According to DD-RSH-CAM, Cl on As's site in InAl3As4 (P-43m) (an ordered alloy) has a nearest-neighbour Cl–Al distance, charge state +2 of 2.55 angstrom, a magnitude of the Cl displacement from its lattice site for defect charge +2 of 0.16 angstrom, a nearest-neighbour Cl–Al distance, charge state 0 of 2.33 angstrom and a magnitude of the Cl displacement from its lattice site for defect charge 0 of 1.08 angstrom.